DFT results

| crystal | symmetry | system | theory | remark | substitutional energy [eV] |
|---|---|---|---|---|---|
| Cu$_{3}$BiO$_{4}$ | Pm$\bar{3}$n | Cl$_\text{O}$, 1 of 16 replaced | SevenNet-l3i5 (machine-learned potential) | - | 1.3 |
| CdZnGeO$_{4}$ | Imma | Hg$_\text{Zn}$, 1 of 4 replaced | DFT (PBEsol) | - | 2.9 |
| paratellurite (TeO₂) | - | gold at the tellurium position, 1/8 substitution | DFT (PBEsol) | - | 4.0 |
| PtAuGa$_{2}$ | P$\bar{3}$m1 | Pd$_\text{Au}$, 1 of 9 replaced | HSE06 hybrid DFT | - | -1.0 |
| Ta4AlGe | I422 | As substituting for Ge, 1 in 4 | BEEF-vdW | doubtful: it includes the strain energy of another functional's geometry | 0.0 |
| CsPbCO$_{3}$F | P$\bar{6}$m2 | Si$_\text{C}$, 1 of 6 replaced | SCAN+rVV10 | doubtful: it includes the strain energy of another functional's geometry | -1.7 |
| Ta4Pt | I4/m | Ni substituting for Pt, 1 in 5 | r2SCAN+rVV10 | - | 1.7 |
| InGa5Al2As8 | R3m | Si substituting for Al (site 1 of 2), 1 in 6 | HSE06 hybrid DFT | doubtful: it includes the strain energy of another functional's geometry | 2.2 |
| MgCd$_{7}$O$_{8}$ | P3m1 | Au$_\text{Cd}$ (site 2 of 3), 1 of 21 replaced | r2SCAN+D4 | doubtful: it includes the strain energy of another functional's geometry | 3.5 |
| Ti$_{2}$TaRu$_{4}$Al | R3m | Nb$_\text{Ta}$, 1 of 4 replaced | DFT (PBEsol) | - | 0.3 |
| BaPt$_{4}$In$_{6}$ | P$\bar{6}$m2 | Al$_\text{In}$ (12-fold site), 1 of 18 replaced | optB88-vdW | doubtful: it includes the strain energy of another functional's geometry | -0.4 |
| cubic Laves phase NbCo$_{2}$ | - | Ru$_\text{Co}$, 1 of 16 replaced | r2SCAN meta-GGA | - | -0.1 |